Computed values

compound  symmetry  functional  result
Al6(BO3)5F3  P63/m  r2SCAN  3p-projected electron count per Al site in the occupied bands 0.7; occupied Al 3p band center relative to the valence band maximum -4.28 eV; 2p-projected electron count per B site in the occupied bands 1.0; occupied B 2p band center relative to the valence band maximum -4.36 eV; 2p-projected electron count per O site in the occupied bands 5.0; occupied O 2p band center relative to the valence band maximum -2.88 eV
Cs2HgTeBr6  Fm-3m  r2SCAN+rVV10  enthalpy of formation -1.1 eV per atom
Y6IrBr10  P-1  r2SCAN+rVV10  calculated band-gap energy 0.1 eV
Ba2Au12Ga7  P-3  r2SCAN  4p-projected electron count per Ga site in the occupied bands 2.4; normalized first moment of the occupied Ga 4p projected density of states about EF -3.63 eV
La3ON2  P-3m1  r2SCAN  nearest-neighbour La–N distance 2.54 Å; nearest-neighbour La–O distance 2.65 Å
ordered Hf0.5Zr0.5Pd  P4/mmm  r2SCAN  Fermi-level density of states g(EF) in the presence of SOC 0.94 per eV per atom
Zr2CrPt9  P4/mmm  r2SCAN  mean atoms-in-molecules (AIM) charge on Zr 1.95 e; mean atoms-in-molecules (AIM) charge on Cr 1.14 e; mean atoms-in-molecules (AIM) charge on Pt -0.56 e
LaHfSbO6  P-31c  HSE06  calculated lowest direct bandgap 5.58 eV; bandgap calculated with spin–orbit coupling (SOC) 5.45 eV; calculated minimum vertical band gap in the presence of SOC 5.54 eV
BaAlH4I  C2/m  r2SCAN  energy offset between the first and second valence bands 0.31 eV
Ti3RhGa2  P4/mmm  r2SCAN  real permittivity ε′ at 633 nm 3.1; imaginary part of the dielectric function at 633 nm 23
Tl3CeBr2Cl6  P2/m  r2SCAN+rVV10  nearest-neighbour Tl–Br distance 2.53 Å; nearest-neighbour Ce–Cl distance 2.59 Å; nearest-neighbour Tl–Cl distance 2.83 Å
RbSnCl2F  P21/m  HSE06  calculated lowest direct bandgap 4.26 eV; bandgap calculated with spin–orbit coupling (SOC) 3.92 eV; calculated minimum vertical band gap in the presence of SOC 4.23 eV